decomposition of adsorbed Mo(N(CH3)2)4 to adsorbed Mo(CH3NCH2)(N(CH3)2)3 and adsorbed H on molybdenum (110) precovered with 11.4 silicon atoms per square nanometer, 1.75 nm² cell; r2SCAN+rVV10//rev-vdW-DF2 (remark: the same calculation in rev-vdW-DF2 missed its lab check on clean surfaces' barriers); transition-state energy relative to the gas-phase reactant: -1.14 eV
surface reaction N2H4(ads) → NH2NH(ads) + H(ads) on Cp-covered Ru(0001) (1.9 Cp nm⁻²), 1.59 nm² cell; RPBE//rev-vdW-DF2 (remark: any barrier to entering the layer is left out); transition-state energy relative to the gas-phase reactant: 0.62 eV
the reaction Rh(acac)3* → Rh(acac)2* + acac* on Rh(111) precovered with 2.5 CH3 per nm², 1.57 nm² cell, acac: acetylacetonate; rev-vdW-DF2 (remark: this method missed its lab check on clean surfaces' barriers; the layer rearranges into a higher form than its reference, and a lower one may exist; the search may have missed a lower arrangement of the layer; any barrier to entering the layer is left out; DFT didn't follow the whole path; the saddle is mainly another motion than the bond's breaking); transition-state energy relative to the gas-phase reactant: -1.18 eV
reaction [CH3][N]1[SiH]2[N]([CH3])[C]12[CH3]* → cyclo[C(CH3)(NCH3)N(CH3)SiH]* on Ir(111); RPBE//rev-vdW-DF2 (remark: it probably has a faster way to split; further bonds break past the saddle; the top lies below the separated reactants or products); transition-state energy relative to the gas-phase reactant: -1.64 eV
the reaction Si2H6* → 2 SiH3* on Si-terminated tetragonal MoSi2(112) precovered with 7.3 O per nm², 1.24 nm² cell; optB88-vdW//rev-vdW-DF2 (remark: the same calculation in rev-vdW-DF2 missed its lab check on clean surfaces' barriers; the layer has a lower arrangement that the search missed; the surface itself rearranges; counts from the reactant's rearranged layer; may include a further rebuilding of the surface; any barrier to entering the layer is left out; DFT didn't follow the whole path); transition-state energy relative to the gas-phase reactant: -0.05 eV